First-principles data

Within optB88-vdW, a neutral gold vacancy defect in trigonal KTlAu₂Te₂ (#164) (24-atom cell, from the pure elements) (remark: doubtful: it includes the strain energy of another functional's geometry) is found to have a formation energy of -0.23 eV.
Sn2HfF8 (C2/m) was studied in HSE06, where its calculated band gap equals 5.06 eV.
Substitutional nickel on the aluminum site in Ta₂AlC MAX phase (1 in 8) was studied in MS1, where its density of states within about 0.4 eV of the Fermi level equals 0.374 states/eV per atom.
Within r2SCAN, substitutional nickel on the copper site in chalcopyrite CuAlTe₂ (1 in 8) (remark: doubtful: the run may have ended in a false, metastable or unconverged electronic or spin state) is found to have a largest spin moment on one atom of 0.722 μB.
The (110) facet of tetragonal Ag₅Al₂ (#139) (8.7 Å film) was studied in PET-MAD-S 1.6 (machine-learned potential), where its surface energy equals 1.01 J/m2.
A sheet of CuV2F12 was studied in HSE06, where its electron affinity equals 6.43 eV.
Within r2SCAN, a neutral Ir-on-Ta antisite in Ta2IrB2 (P4/mbm) (30-atom cell) is found to have a density of states within about 0.4 eV of the Fermi level of 0.406 states/eV per atom.
tetragonal K₂Ca₂PAs (#99) was studied in HSE06, where its calculated widest gap near the Fermi level equals 2.233 eV and its calculated gap between filled and empty levels equals 2.233 eV.
orthorhombic AgGaSeTe (#24) was studied in r2SCAN+D3(BJ)-ATM, where its calculated widest gap near the Fermi level equals 0.831 eV and its calculated gap between filled and empty levels equals 0.831 eV.
Within r2SCAN+rVV10, substitutional iron on the aluminum site (site 4 of 4) in trigonal In₂Al₄N₃P₃ (#156) (1 in 12) (remark: doubtful: the moment doesn't fit the electron count, so bands are partly filled on this k-mesh) is found to have a net spin moment of the cell of 4.875 μB and a largest spin moment on one atom of 3.424 μB.
monoclinic BaCuSnSb (#11) was studied in BEEF-vdW, where its density of states within about 0.4 eV of the Fermi level equals 0.415 states/eV per atom.
Within r2SCAN, the (001) facet of orthorhombic TiNb₂Ge₆ (#21) (13.5 Å film) is found to have a mean distance to the nearest neighbour of 2.633 Å, a distance between the film's outermost nuclei of 11.52 Å and a shortest distance between two atoms of 2.585 Å.
Within rVV10, a freestanding sheet of triclinic LiInI₄O₁₂ (#2) (2 layers) is found to have an ionization potential of 7.05 eV.
Within HSE06, the (0001) facet of hexagonal Cu₃In (#194) (8.6 Å film) is found to have a density of states within about 0.2 eV of the Fermi level of 0.284 states/eV per atom.
The (010) facet of monoclinic Tl₅BiTe₄ (#12) (9.0 Å film) was studied in PBEsol, where its ionization potential equals 4.30 eV.
A sheet of CdHgTe2 was studied in r2SCAN, where its ionization potential equals 5.76 eV.
Within r2SCAN, a neutral rhodium vacancy defect in trigonal Rh₂Cu (#164) (27-atom cell) is found to have a mean outward shift of the defect site's first shell of neighbours of -0.038 Å and a largest shift of a host atom of 0.062 Å.
AgCu3Au4Sn4 (C2/m) was studied in MACE-MPA-0 (machine-learned potential), where its volume equals 19.5 Å³/atom.
Within HSE06, the (100) facet of orthorhombic TaNi₅ (#65) (3.6 Å film) (remark: doubtful: it includes the strain energy of another functional's geometry) is found to have a surface energy of 2.51 J/m2.
Sb substituting for Te (next to 1 Ag and 2 In) in AgIn4AlTe8 (P-42m) (1 in 16) was studied in DD-RSH-CAM, where its largest spin moment on one atom equals 0.343 μB.
Within PBEsol, a neutral arsenic antisite on the boron site (site 1 of 2) in monoclinic In₂B₂PAs₃ (#8) (32-atom cell, from the pure elements) is found to have a formation energy of 0.00 eV.
Within PBEsol, the (110) facet of tetragonal Co₄Ni (#87) (11.6 Å film) is found to have a magnetic moment of 1.47 μB/atom.
Substitutional silver on the copper site (site 2 of 3) in orthorhombic TiCuAl (#38) (1 in 12) was studied in optPBE-vdW, where its density of states within about 0.4 eV of the Fermi level equals 0.811 states/eV per atom, its spin polarisation near the Fermi level equals -6.12 %, its net spin moment of the cell equals 12.24 μB and its largest spin moment on one atom equals 0.866 μB.
Within r2SCAN, orthorhombic Hf₃ZrCo₂ (#26) is found to have a density of states within about 0.4 eV of the Fermi level of 0.689 states/eV per atom, a shear modulus (Hill average) of 44.51 GPa, a Young's modulus (Hill average) of 120.3 GPa, a Poisson's ratio (Hill average) of 0.352, a longitudinal speed of sound in a polycrystal of 4.132 km/s and a transverse speed of sound in a polycrystal of 1.976 km/s.
Within WC, the (010) facet of orthorhombic Pb₅SSe₂Te₂ (#71) (9.3 Å film) (remark: doubtful: it includes the strain energy of another functional's geometry) is found to have a surface energy of 0.29 J/m2.
Within MACE-MPA-0 (machine-learned potential), orthorhombic Ga₅AlAs₄Sb₂ (#25) is found to have a shear modulus (Hill average) of 27.63 GPa, a Young's modulus (Hill average) of 70.98 GPa, a Poisson's ratio (Hill average) of 0.284 and a Vickers hardness (empirical estimate) of 4.172 GPa.
Within HSE06, the (001) facet of orthorhombic LaCrS₃ (#62) (19.4 Å film) is found to have a calculated band gap of 0.90 eV.
Within r2SCAN+rVV10, monoclinic FeNb₂Te₃S₃ (#8) is found to have a magnetic moment of 0.28 μB/atom.
Within r2SCAN, a film, in (10-10) orientation, of Y₂Pt₄InAl (about 8 Å thick, with Co for the outermost Pt) is found to have a magnetic moment of 0.40 μB/atom.
Within vdW-DF2, Hg substituting for Al (next to 2 Al and 6 Cu) in Ca2Cu7Al3 (P2/m) (1 in 6) (remark: doubtful: it includes the strain energy of another functional's geometry) is found to have a substitution energy of 1.26 eV.
Substitutional lithium on the zinc site (next to 4 Ca and 4 La) in tetragonal CaLa₂Zn₃ (#123) (1 in 12) was studied in MACE-MPA-0 (machine-learned potential), where its substitution energy equals 0.59 eV.
Within LDA, the (110) facet of tetragonal Pt₄NiAg (#123) (3.9 Å film) is found to have a magnetic moment of 0.19 μB/atom.